DFT results

Within PBEsol on r²SCAN geometries, Os migration by the vacancy mechanism in TaN (P-6m2) (on Ta's site, paired with a vacancy of Ta) (remark: not checked against measurements; activation energies built on it missed their lab check) is found to have a barrier to migration parallel to the (001) plane of 4.36 eV, an upper bound on the 3D migration barrier of 5.06 eV and an energy of the highest solute–vacancy exchange transition state above the lowest-energy solute–vacancy pair of 3.83 eV.

One impact of a neutral 25 eV O atom on rearranged NH2/NH-functionalized a-Si3N4 surface (incidence ⊥ surface, N 1.12 Å off the incident axis at depth 4.2 Å, Si 0.41 Å off it at depth 5.2 Å, slab T = 0 K, depth from the top host atom (+ below, − above)) was studied in r²SCAN molecular dynamics (remark: one trajectory, not a mean; a learned potential made the glass), where its kinetic energy carried by the projectile 0.5 fs into the trajectory equals 25.08 eV, its kinetic energy carried by the projectile 4.1 fs into the trajectory equals 25.13 eV, its kinetic energy carried by the projectile 7.8 fs into the trajectory equals 25.18 eV, its kinetic energy carried by the projectile 11.4 fs into the trajectory equals 25.22 eV, its kinetic energy carried by the projectile 15 fs into the trajectory equals 25.25 eV and its kinetic energy carried by the projectile 18.6 fs into the trajectory equals 25.39 eV.

Within LAK on r²SCAN geometries, an O atom (bonded to 3 In and 1 Zn; to 2 In and 2 Zn without the defect; 2.79 Å from the defect) at an O vacancy with one H 3.6 Å away (charge -1; as H on metal; the missing O was bonded to 1 In, 2 Ga and 1 Zn; the metals nearest to the vacant site are Ga at 1.3 Å, In at 1.7 Å, Zn at 2.7 Å, Ga at 3.1 Å and Zn at 3.3 Å) in amorphous indium gallium zinc oxide with an atomic ratio of In:Ga:Zn = 2:1:3 (remark: such values missed their lab check; a learned potential made the glass; metals trap two of the electrons, and in HSE06 such forms are almost never as stable as charge +1) is found to have a C_Q(¹⁷O) of 2.38 MHz.

Within HSE06 (partly with r²SCAN force constants) + T-matrix and Boltzmann transport, Cd on the In site in bixbyite In2O3 (indium site of C2 point symmetry, charge q = -1, scattering from mobile carriers omitted, [defect] = 1 × 10²⁶ m⁻³) (remark: the same calculation in r2SCAN missed its lab check on dopants that give free carriers; the defect's scattering is probably a little low) is found to have an average inverse relaxation time for phonon-defect scattering at 0.5 THz (force-constant change ΔK only) of 0.0040 ns⁻¹, an average inverse relaxation time for phonon-defect scattering at 1 THz (force-constant change ΔK only) of 0.066 ns⁻¹, an average inverse relaxation time for phonon-defect scattering at 1.5 THz (force-constant change ΔK only) of 0.41 ns⁻¹, an average inverse relaxation time for phonon-defect scattering at 2 THz (force-constant change ΔK only) of 2.1 ns⁻¹, an average inverse relaxation time for phonon-defect scattering at 3 THz (force-constant change ΔK only) of 23 ns⁻¹ and an average inverse relaxation time for phonon-defect scattering at 4 THz (force-constant change ΔK only) of 25 ns⁻¹.

Within r²SCAN on HSE06 geometries, the C–Sc complex (C_{O}–Sc_{Zr}) in monoclinic ZrO2 (charge +1, spin 1, on the O site with 3 Zr at a mean 2.09 Å, about C1 symmetry, nucleus: O with 1 C at 1.31 Å, 1 Sc at 2.18 Å and 2 Zr at 2.22 to 2.86 Å, 1.31 Å from the atom with the most spin) is found to have a ¹⁷O quadrupole coupling constant of -5.57 MHz and a net spin within the atom's Voronoi cell of 0.265 electrons.

Within PBEsol ΔSCF on r²SCAN+rVV10 geometries, a Cl atom (bonded to Si, and to Hf of the surface; accepting an H bond from O; one of 2 alike) of intact adsorbed SiCl4 on OH-terminated m-HfO2(001) (7.6 bridging OH nm⁻²) (at a coverage of 0.95/nm²) (remark: its lab check passed, but had no case like this) is found to have a Cl 2p3/2 core-level binding energy (CLBE, from the surface's pre-adsorption vacuum level, aligned to one measured peak) of 203.96 eV.

Ni at the fcc Cu Σ27(115)[1-10] symmetric tilt grain boundary (Cu substitutional site, 0.3 Å off the boundary plane, 1 solute/1.00 nm²) was studied in r2SCAN (remark: this method missed its lab check), where its E_seg relative to a substitutional site in bulk Cu (negative if bound) equals 0.03 eV.

Within rev-vdW-DF2, NiCp(NO) adsorbed on Si-terminated NiSi2(111) precovered with 5.2 CH3 per nm² (1.15 nm² cell) (remark: this method missed its lab check on clean surfaces) is found to have an energy of adsorption (negative = exothermic) of -1.00 eV and an adsorption energy relative to that on the clean surface (positive = destabilized) of 0.54 eV.

Within LAK on r²SCAN geometries, an In atom (with a share of the trapped electrons; neighbours O at 2.16, 2.25, 2.27 and 2.28 Å; nearest metal Zn at 2.72 Å; 1.8 Å from the defect) at an O vacancy (charge 0; the missing O was bonded to 2 In and 2 Zn; nearest metals Zn at 1.4 Å, In at 1.8 Å, Zn at 2.3 Å, In at 3.1 Å and Zn at 3.2 Å) in amorphous In-Ga-Zn oxide (In:Ga:Zn = 1:3:2) (remark: such values missed their lab check, which had only other elements; a learned potential made the glass) is found to have a ¹¹⁵In quadrupolar coupling constant C_Q of -327 MHz and an asymmetry parameter η of the electric field gradient tensor of 0.80.

S on the O site in α-quartz SiO2 (charge 0, C1 symmetry, atom: the defect's S, with 2 Si as neighbours) was studied in r2SCAN, where its on-site force constant along the stiffest axis (all other atoms fixed) equals 27.8 eV/Å², its on-site force constant along the intermediate principal axis (all other atoms fixed) equals 16.7 eV/Å² and its lowest eigenvalue of the single-atom Hessian (all other atoms frozen) equals 3.05 eV/Å².

A complex of vanadium on the Si site and a vacant C site in 4H-SiC (most stable configuration of each charge state) was studied in HSE06 (remark: not checked against measurements), where its change in defect formation energy at +1.5% volumetric strain under hydrostatic deformation, charge state -1, Fermi level at the VBM equals 24 meV, its E_form(ε_biax = -2%) − E_form(ε_biax = 0), (001) plane, q = -1, EF = EV equals 174 meV, its E_form(ε_biax = +2%) − E_form(ε_biax = 0), (001) plane, q = -1, EF = EV equals -446 meV, its strain-induced shift in formation energy for the lowest-energy defect orientation, uniaxial stress along [100], -1% strain, q = -1, EF = E_VBM equals -20 meV and its strain-induced shift in formation energy for the lowest-energy defect orientation, uniaxial stress along [100], +1% strain, q = -1, EF = E_VBM equals -109 meV.

Within transition-state theory on r²SCAN+rVV10, one H2O molecule in Y2Si2O7 in the amorphous state (at the migration bottleneck of one glass model, centred 1.05 Å from the nearest atom before gas insertion, tightest contact 1.55 Å from guest H to host O) (remark: not checked against measurements; a learned potential made the glass; bonds of the glass change; may hold only below about 10^-6 Pa; for the intact gas, which may also react with the glass; what the saddle joins is unconfirmed; the barrier is only a lower bound for its path; a lower path may be missing; uncertain by an order of magnitude or more; a real film may be far more permeable) is found to have a log₁₀[P/(mol m⁻¹ s⁻¹ Pa⁻¹)] (that cell, dilute gas, 25 °C) of -38.2.

A Ti interstitial defect in Si-I (charge 0, spin 1, about C3v symmetry, nucleus: Si with 4 Si at 2.33 to 2.41 Å and 1 Ti at 2.47 Å, 2.47 Å from the atom with the most spin, mean of 3 alike) was studied in HSE06 (remark: the ground state is unsure; rough, as it's sensitive to the k-mesh; the isotropic part lacks core polarization), where its smallest-magnitude principal value of the ²⁹Si hyperfine tensor equals 10.8 MHz, its ²⁹Si A-tensor principal component of second-largest magnitude equals 14.7 MHz and its largest-magnitude principal value of the ²⁹Si hyperfine tensor equals 14.7 MHz.

Within r2SCAN, Si-site Mo at the coincidence heterointerface of CoSi2(111) (Si termination) with TaN(0001) (WC prototype, N termination) (1 solute per 0.86 nm², 7:12 surface unit cell match, twist angle 10.9°, TaN strain -2.2% and -2.2%) (remark: not checked against measurements; an idealized interface, with no sites tried inside the TaN; a lower structure may exist; the clean interface may be only metastable; the conductor would break within itself first; the fracture surfaces are metastable) is found to have a fracture-surface segregation energy of a substitutional solute relative to bulk CoSi2, solute on the CoSi2 side (negative if bound) of -0.31 eV.

Within RPBE//r²SCAN+rVV10, the reaction 1/2 Cl2(g) → Cl(surface) on In0.5Ga0.5As(110) slab, initially bare, with Cl surface coverage of 16.5 atoms per square nanometre (surface unit cell of 1.46 nm²) (remark: r2SCAN+rVV10 missed its lab check on metals; a rebuilt layer, which a real surface needn't reach; the alloy is an ordered stand-in) is found to have a mean energy of reaction for building up this coverage from zero of -1.12 eV and an average reaction energy from 12.3 per nm² to this coverage of -0.60 eV.

Within r2SCAN, a Ga atom (bonded to 4 O; to 5 O without the defect; 2.17 Å from the defect) at an O vacancy (charge +2; the missing O was bonded to 3 Ga; nearest metals Ga at 2.2 Å, Ga at 2.2 Å, Ga at 2.8 Å, Ga at 2.9 Å and Ga at 3.5 Å) in amorphous In-Ga oxide (In:Ga = 1:1) (remark: not checked against measurements; a learned potential made the glass; without the cell's charged background, about 0.2 eV higher per unit of positive charge; with the core hole its sign may differ) is found to have a Ga 1s binding energy shift without final-state effects, relative to the Ga average in the defect-free film of 0.20 eV and a Ga 1s BE shift (initial state only, same atom, defective minus pristine) of 0.11 eV.